Computed values

Slip by 1/6[11-2] on (111) in GaAs (gallium arsenide) in No. 216 (glide-set plane neighbouring an intrinsic fault, as for twin growth) was studied in r2SCAN meta-GGA (remark: not checked against measurements), where its unstable stacking fault energy γ_usf relative to the perfect crystal, relaxed only along the fault normal equals 1360 mJ/m², its position of the unstable stacking fault as a fraction of the slip vector (normal relaxation only) equals 0.5, its ideal shear strength (atoms relaxed only normal to the slip plane) equals 18.64 GPa and its generalized stacking fault energy (GSFE) at the end of the slip path, referenced to the perfect crystal, relaxed only normal to the fault plane equals 49.4 mJ/m².

Within LDA on r2SCAN geometries, slip by 1/6[11-2] on (111) in InAs in F-43m (in the glide set, under 2% tensile biaxial strain in the plane) (remark: not checked against measurements) is found to have an unstable SFE with out-of-plane relaxation only of 1016 mJ/m² and a γ-surface energy at the full slip vector, atoms relaxed only perpendicular to the slip plane of 45.8 mJ/m².

Within LDA on r2SCAN geometries, slip by 1/2[1-10] on (111) in GaSb (gallium antimonide) in No. 216 (shuffle-type slip, 2×10²⁰ e⁻/cm³ of free carriers) (remark: not checked against measurements) is found to have an unstable stacking-fault energy, also relaxed sideways of 788 mJ/m².

Within LDA on r2SCAN geometries, slip by 1/2[1-11] on (110) in WSi2 (tungsten disilicide) in No. 139 (interlayer gap 2.29 Å at the cut, equibiaxial compressive strain of 2% within the slip plane) (remark: not checked against measurements) is found to have an unstable stacking-fault energy, also relaxed sideways of 2177 mJ/m².

Slip by 1/6[-1-12] on (111) in ScN (scandium nitride) in No. 225 was studied in r2SCAN meta-GGA (remark: not checked against measurements), where its unstable SFE with out-of-plane relaxation only equals 2137 mJ/m², its position of the unstable stacking fault as a fraction of the slip vector (normal relaxation only) equals 0.95, its ideal shear strength (atoms relaxed only normal to the slip plane) equals 20.45 GPa and its γ-surface energy at the full slip vector, atoms relaxed only perpendicular to the slip plane equals 2136 mJ/m².

Slip by 1/3[2-1-10] on (01-10) in MoP (molybdenum phosphide) in No. 187 was studied in r2SCAN meta-GGA (remark: not checked against measurements), where its unstable SFE with out-of-plane relaxation only equals 2057 mJ/m², its position of the unstable stacking fault as a fraction of the slip vector (normal relaxation only) equals 0.5 and its ideal shear strength (atoms relaxed only normal to the slip plane) equals 19.36 GPa.

Within LDA on r2SCAN geometries, slip by 1/2[1-10] on (111) in Ru (ruthenium) in No. 225 (remark: not checked against measurements; the true top may lie between two points) is found to have an unstable stacking-fault energy, also relaxed sideways of 607 mJ/m².

Within RPBE on r2SCAN geometries, slip by 1/2[1-10] on (110) in HfN (hafnium nitride) in No. 225 (in-plane biaxial strain of +2% (positive = tensile)) (remark: not checked against measurements) is found to have an unstable SFE with out-of-plane relaxation only of 1107 mJ/m².